{"compound": "wurtzite CdTe", "space_group": "P63mc", "system": "at 8 GPa", "method": "DFT-r2SCAN", "lattice constant a [Å]": 4.404, "cell parameter along the c axis [Å]": 7.288, "ρ [g/cm³]": 6.511, "mean nearest-neighbour (NN) spacing [Å]": 2.708, "shortest Te–X distance (X in the first shell) [Å]": 2.708, "longest Te bond length in the first coordination shell [Å]": 2.710, "lab value": "CdTe (wurtzite, P63mc) at ambient pressure: a = 4.6, c = 7.5 Å, density 5.9 g/cm³ (300 K)"}
{"compound": "hR24-WB3", "space_group": "R-3m", "method": "DFT-r2SCAN", "lattice constant a [Å]": 5.196, "cell parameter along the c axis [Å]": 9.379, "ρ [g/cm³]": 9.824, "mean nearest-neighbour (NN) spacing [Å]": 1.870}
{"compound": "scheelite zirconium germanate", "system": "at p = 5 GPa", "method": "DFT-PBEsol", "lattice constant a [Å]": 4.839, "cell parameter along the c axis [Å]": 10.44, "ρ [g/cm³]": 6.192, "mean nearest-neighbour (NN) spacing [Å]": 1.831, "shortest Zr–X distance (X in the first shell) [Å]": 2.127, "longest Zr bond length in the first coordination shell [Å]": 2.236, "lab value": "ZrGeO4 (scheelite type, I41/a) at ambient pressure: a = 4.87, c = 10.57 Å"}
{"compound": "Au2AgIn2Sn", "space_group": "P-4m2", "system": "-2.25% equibiaxial strain in (001)", "method": "DFT-r2SCAN", "lattice constant a [Å]": 4.538, "cell parameter along the c axis [Å]": 6.692, "ρ [g/cm³]": 10.24, "mean nearest-neighbour (NN) spacing [Å]": 2.818, "shortest Sn–X distance (X in the first shell) [Å]": 2.815, "longest Sn bond length in the first coordination shell [Å]": 2.815}